Crystal & System & Functional & Remark & Result \\
\hline
an O vacancy near the interface of amorphous ZrO2 on amorphous SiO2 & 4.7 Å into the amorphous ZrO2 from interface 2, at a site bonded to 2 Zr & HSE06 & one site in one model; a metastable level; the glass itself may hold the carrier; this method missed its lab check & defect level (+1/0) above E_V of a-ZrO2 4.29 eV; depth of the (+1/0) defect level below the conduction band edge of amorphous ZrO2 0.77 eV; defect level (+1/0) above E_V of a-SiO2 4.83 eV; depth of the (+1/0) defect level below the conduction band edge of amorphous SiO2 2.64 eV \\
an O vacancy with added H near the interface of amorphous ZrO2 on amorphous Al2O3 & 5.4 Å into the amorphous ZrO2 from interface 1 & HSE06 & one site in one model; the glass itself may hold the carrier; includes a wider rearrangement of the stack; its depth differs with its charge; this method missed its lab check & defect level (+1/-1) above E_V of a-ZrO2 4.34 eV \\